Computed values

transition-state theory on r²SCAN+rVV10 (no better than guessing on published processes) run on pristine W(110) against a methylated amorphous SiO₂ model of SiOCH bearing 2.8 Si-CH₃ and 1.4 OH groups per nm², initial uptake of tetrakis(dimethylamido)hafnium after the inhibitor acetic acid (100 Pa; a layer with a one-molecule gap in each cell wherever it stays, which leaves SiOCH with none), precursor at 10 Pa (remark: this method missed its lab check on sticking probabilities; first steps on ideal surfaces, not a film's selectivity; one patch of a glass that a learned potential made; the slab may have a lower form; this approach missed its lab check on selectivity; uptake on SiOCH may be too high; uptake on W(110) is rough) finished: log10 of the relative uptake rate on W(110) versus SiOCH at 150 °C = -29.3, log10 of the relative uptake rate on W(110) versus SiOCH at 250 °C = -25.8, log10 of the relative uptake rate on W(110) versus SiOCH at 350 °C = -23.3